First-principles data

crystal, symmetry, system, functional, cell volume per atom [Å3/atom]
rhombohedral In4C3, R-3m, +1.5% uniaxial strain along [11-20], GGA-PBEsol, 16.8